Calculated properties

An O atom (bonded to 1 In, 1 Ga and 2 Zn; 3.50 Å from the defect) at an O vacancy holding one H (charge -1; as H on metal; the missing O was bonded to 1 In, 1 Ga and 1 Zn; nearest metals Ga at 1.4 Å, In at 1.7 Å, Zn at 2.2 Å, Zn at 3.3 Å and In at 3.5 Å) in amorphous InGaZnO4 (a-InGaZnO4) was studied in DFT-r2SCAN (remark: such values missed their lab check; a learned potential made the glass; metals trap two of the electrons, and in HSE06 such forms are almost never as stable as charge +1), where its ¹⁷O quadrupolar coupling constant C_Q equals 2.36 MHz and its quadrupole asymmetry parameter η equals 0.10.